At the r2SCAN meta-GGA level, lutetium borate(11-21) (P63/m, No. 176) shows a surface energy of 1.31 J m-2.

According to r2SCAN meta-GGA, HfIr3H (P4/mmm) has a theoretical bandgap energy of 0.00 eV.

According to r²SCAN+rVV10, As2PdRb2 (Cmcm, No. 63) has an εs of 10.8.

According to r²SCAN+rVV10, Rb12Se19Th6 (P1, No. 1) (ISPIN = 1) has a formation energy of -1.76 eV/atom.

At the r2SCAN meta-GGA level, the (11-20) surface of NiTiO3 (R3c) shows a surface energy of 1.54 J m-2.

According to r2SCAN meta-GGA, CaO4Sr(111) (C2, No. 5) has a surface energy of 0.68 J m-2.

According to r²SCAN+U+rVV10, for one domain at 0 K, CsFe2KO8Si2 (P21, No. 4) has a magnitude of the longitudinal piezoelectric coefficient d33 along c of 0.0 pC/N.

At the r2SCAN meta-GGA level, AcGaO6SrTi(100) (P42/mmc, No. 131) shows a surface energy of 1.49 J m-2.

According to Boltzmann equation in PET-MAD, on a structure that the potential relaxed and DFT didn't, ZnO (F-43m) (temperature: 300, grain: 20) has a ratio of coherences' conductivity κC to total lattice thermal conductivity at 300 K (Boltzmann equation, machine-learned force field) of 1.48 %, a Γ_4ph/Γ_total of heat-carrying modes (300 K, BTE, ML potential) of 14.8 %, a phonon mean free path at which the normalized cumulative κL reaches 0.5 (BTE with an MLFF, T = 300 K) of 142.5 nm, an a-axis lattice thermal conductivity at 300 K (BTE, machine-learned potential) of 65.47 W m⁻¹ K⁻¹, a MLIP-BTE κl ∥ b at 300 K of 65.47 W m⁻¹ K⁻¹ and a MLIP-based BTE lattice thermal conductivity along c at 300 K of 65.47 W m⁻¹ K⁻¹. Experiment gives ZnO (P63mc) a thermal conductivity of 54 W/(m K) (single crystal, along c, 300 K). Experiment gives ZnO (wurtzite, P63mc) a thermal conductivity of 60 W/(m K) (in the basal plane).

According to HSE06 hybrid DFT, BeNaP (P-6m2, No. 187) has a theoretical Eg (direct) of 2.41 eV.

At the AMSET without the carriers' screening of phonons (r²SCAN's bands fitted to HSE06's, with spin-orbit coupling) level, AgBi2Se4Tl (R-3m, No. 166) (temperature: 600, bands: hse06, carriers: electrons, doping: 19) shows an n-type Seebeck coefficient S (10¹⁹ cm⁻³, 600 K, AMSET) of -240 μV/K, a maximum n-type power factor at 600 K (AMSET) of 5.6 μW/(cm K²), a maximum n-type power factor along the best axis at 600 K (AMSET) of 16.2 μW/(cm K²), a thermoelectric power factor (PF) anisotropy ratio, best/worst axis, with electron doping optimised for the best axis (AMSET, T = 600 K) of 3.6 and a zT_max (n-type, 600 K, assumed κ_lat) of 0.28.

At the isotropic Eliashberg theory in r²SCAN level, C12KLi (P6/mmm, No. 191) (spin-orbit: if heavy) shows a superconducting critical temperature Tc (isotropic Migdal–Eliashberg, r2SCAN, with any spin–orbit coupling correction) of 5.4 K.